DFT results

At the ωB97X-D3(BJ) level, the product complex of the gas-phase ligand exchange IrCl3 + AlI3 → IrCl2I + AlClI2 (triplet) shows a Mayer bond order of the longer additional Ir-I bond between the two reactants of 0.41, a bond length d_Cl–Al of the additional bond between the two reacting species of 2.17 Å, a MBO of the extra Cl–Al bond between the two reactants of 0.93, a sum of Hirshfeld charges on the atoms of the first reactant of -0.36 e and a spin density summed over the first reactant's atoms of 1.35.
At the r2SCAN level, an O atom (bonded to 4 In; 3.48 Å from the defect) at interstitial H (charge -1; as a hydroxyl; nearest metals Zn at 2.6 Å, In at 2.7 Å, Ga at 3.4 Å, Ga at 3.5 Å and Zn at 3.6 Å) in low-density a-InGaZnO4 (ρ = 5.24 g/cm³) (remark: not checked against measurements; a learned potential made the glass; metals trap two of the electrons, and in HSE06 such forms are almost never as stable as charge +1; includes a lasting rearrangement of the glass; without the cell's charged background, about 0.2 eV higher per unit of positive charge; with the core hole its sign may differ) shows an initial-state O 1s core-level shift (CLS) from the mean O binding energy in the defect-free film of 0.29 eV and an initial-state oxygen 1s core-electron binding energy minus that of the same atom without the defect of -0.03 eV.